Simulation summary

Mg6CdZnSe8 (Cmmm), -0.5% biaxial strain in the (100) plane by LDA → maximum distance from Zn to its first-shell neighbors 2.676 Å, strain perpendicular to the (100) plane 0.330 %
orthorhombic cesium tetrabromozincate (#62), uniaxial [010] strain of +0.5% by r²SCAN → maximum distance from Zn to its first-shell neighbors 2.414 Å
orthorhombic ordered Cd0.5Zn0.5Ge2O5 (#38), -0.8% (001) biaxial strain by GGA-PBEsol → maximum distance from Zn to its first-shell neighbors 2.289 Å, strain perpendicular to the (001) plane 0.950 %
FeZn13 (C2/m), -1% biaxial strain in the (001) plane by GGA-PBE → maximum distance from Zn to its first-shell neighbors 3.227 Å, strain perpendicular to the (001) plane 0.865 %
monoclinic Cd2SnZnO4 (#6), -1.2% (001) biaxial strain by r²SCAN+D3(BJ) → maximum distance from Zn to its first-shell neighbors 2.013 Å, strain perpendicular to the (001) plane 1.658 %
monoclinic ordered Mg0.5Zn0.5O (#8), uniaxial [010] strain of -2.4% by r²SCAN → maximum distance from Zn to its first-shell neighbors 1.983 Å, average transverse strain 0.823 %
monoclinic MgCd3Zn3O7 (#8), uniaxial [001] strain of +1.6% by GGA-PBE → maximum distance from Zn to its first-shell neighbors 2.035 Å, average transverse strain -0.499 %
monoclinic CdZn2O3 (#8), uniaxial [100] strain of +1.5% by GGA-PBEsol → maximum distance from Zn to its first-shell neighbors 2.023 Å, average transverse strain -0.536 %
orthorhombic ordered Cd0.5Zn0.5Se0.5Te0.5 (#25) by GGA-PBE → maximum distance from Zn to its first-shell neighbors 2.663 Å
monoclinic ordered Cd0.5Zn0.5PS3 (#5), +2% (001) biaxial strain by PBE+D3(BJ) → maximum distance from Zn to its first-shell neighbors 2.597 Å, strain perpendicular to the (001) plane -0.791 %
Mg2ZnO3 (Immm), -1.6% biaxial strain in the (010) plane by GGA-PBEsol → maximum distance from Zn to its first-shell neighbors 2.143 Å, strain perpendicular to the (010) plane 1.338 %
Ba2ZnBi2 (Ibam), -3% biaxial strain in the (010) plane by GGA-PBE → maximum distance from Zn to its first-shell neighbors 2.861 Å, strain perpendicular to the (010) plane 1.550 %
orthorhombic Zn3STe2 (#21), +1.2% (001) biaxial strain by GGA-PBEsol → maximum distance from Zn to its first-shell neighbors 2.626 Å, strain perpendicular to the (001) plane -1.395 %
monoclinic NiZnGa4 (#12), -0.75% (001) biaxial strain by GGA-PBEsol → maximum distance from Zn to its first-shell neighbors 2.671 Å, strain perpendicular to the (001) plane 0.740 %
orthorhombic MgZn2O3 (#36), -3% (001) biaxial strain by GGA-PBEsol → maximum distance from Zn to its first-shell neighbors 1.964 Å, strain perpendicular to the (001) plane 3.014 %
tetragonal CoAgZn2 (#123), +1% (001) biaxial strain by GGA-PBE (remark: doubtful) → maximum distance from Zn to its first-shell neighbors 2.893 Å
Mg3ZnS4 (C2/m), -2.4% biaxial strain in the (010) plane by r²SCAN → maximum distance from Zn to its first-shell neighbors 2.550 Å, strain perpendicular to the (010) plane 1.516 %
monoclinic Cd5ZnSSe5 (#8), uniaxial [010] strain of -1.2% by r²SCAN → maximum distance from Zn to its first-shell neighbors 2.507 Å, average transverse strain 0.412 %
monoclinic ZnSn2GeO4 (#8), +1.2% (100) biaxial strain by GGA-PBE → maximum distance from Zn to its first-shell neighbors 2.069 Å, strain perpendicular to the (100) plane -0.115 %
orthorhombic MgZnSnO4 (#74), +1% (001) biaxial strain by GGA-PBEsol → maximum distance from Zn to its first-shell neighbors 2.160 Å, strain perpendicular to the (001) plane -1.293 %
monoclinic ordered Cd0.25Zn0.75O (#8), external pressure of 12 GPa by GGA-PBE → maximum distance from Zn to its first-shell neighbors 1.993 Å, (V − V0)/V0 -8.450 %
orthorhombic ordered Mg0.5Zn0.25Hg0.25S0.25Te0.75 (#25) by r²SCAN → maximum distance from Zn to its first-shell neighbors 2.633 Å
wurtzite-derived zinc silicon nitride, external pressure of 5 GPa by r²SCAN → maximum distance from Zn to its first-shell neighbors 2.034 Å, (V − V0)/V0 -2.192 %
orthorhombic Nd2Zn3Tl3 (#47), -1.6% (010) biaxial strain by GGA-PBE → maximum distance from Zn to its first-shell neighbors 3.372 Å, strain perpendicular to the (010) plane 1.540 %
monoclinic ordered Cd0.25Zn0.75S0.75Se0.25 (#6), +1.5% (001) biaxial strain by GGA-PBEsol → maximum distance from Zn to its first-shell neighbors 2.481 Å, strain perpendicular to the (001) plane -1.358 %
monoclinic ordered Mg0.5Cd0.25Zn0.25O (#6), +1.6% (001) biaxial strain by GGA-PBEsol → maximum distance from Zn to its first-shell neighbors 2.018 Å, strain perpendicular to the (001) plane -1.751 %
Mg2CdZnS4 (Pm), +1.5% biaxial strain in the (010) plane by GGA-PBEsol → maximum distance from Zn to its first-shell neighbors 2.376 Å, strain perpendicular to the (010) plane -1.336 %
orthorhombic Ba2ZnSb2 (#72), -0.5% (001) biaxial strain by GGA-PBEsol → maximum distance from Zn to its first-shell neighbors 2.752 Å, strain perpendicular to the (001) plane 0.213 %
PbZnS2 (Cm), +1.5% biaxial strain in the (010) plane by GGA-PBEsol → maximum distance from Zn to its first-shell neighbors 2.264 Å, strain perpendicular to the (010) plane -0.551 %
monoclinic Mg4CdZnO6 (#10), external pressure of 12 GPa by GGA-PBEsol → maximum distance from Zn to its first-shell neighbors 2.177 Å, (V − V0)/V0 -6.328 %
orthorhombic ordered Cd0.5Zn0.5Se0.5S0.5 (#25), -3% (001) biaxial strain by GGA-PBE → maximum distance from Zn to its first-shell neighbors 2.466 Å, strain perpendicular to the (001) plane 3.656 %
orthorhombic Na2ZnSi2O6 (#43) by GGA-PBE → maximum distance from Zn to its first-shell neighbors 1.987 Å